{"compound": "Si0.75Ge0.25(110)/SiO2 interface with Si0.75Ge0.25 pseudomorphically strained to Si", "system": "Si dangling bond (backed by three Si, a centre of the Pb family) with Sb in place of the Si near the interface, 0.8 Å into the Si0.75Ge0.25 from interface 2", "method": "hybrid DFT (HSE06)", "remark": "one site in one model; not checked against measurements", "passivation reaction energy (negative if exothermic) exchanging atoms with rhombohedral Sb and Si (Fermi level at mid-gap of Si0.75Ge0.25) [eV]": -0.73}